Computed values

R-3c Ga2O3(10-11) on I41/a HfGeO4(001) by r2SCAN+rVV10 with HSE06 band edges → valence band offset of Ga₂O₃ with respect to HfGeO₄ 0.55 eV, conduction band offset of Ga₂O₃ with respect to HfGeO₄ -1.06 eV
monoclinic NdS₂(100) deposited on orthorhombic CaZrO₃(010) by r2SCAN+rVV10 → work per unit area to separate the interface into two free surfaces 1.39 J/m2, d_min (film–substrate) 2.26 angstrom, interface dipole 1.68 eV
c-BN(110) grown on monoclinic Nb₂O₅(100) by r2SCAN+rVV10 with HSE06 band edges → valence band offset of BN with respect to Nb₂O₅ 1.84 eV, conduction band offset of BN with respect to Nb₂O₅ 3.53 eV
rhombohedral Al₄C₃(0001) deposited on rhombohedral YOF(0001) by r2SCAN+rVV10 → work per unit area to separate the interface into two free surfaces 0.43 J/m2, d_min (film–substrate) 2.01 angstrom, interface dipole 0.65 eV